WC predicts that a sheet of Sc2SeTe2 has a hole effective mass (harmonic mean over directions) of 0.174 mₑ.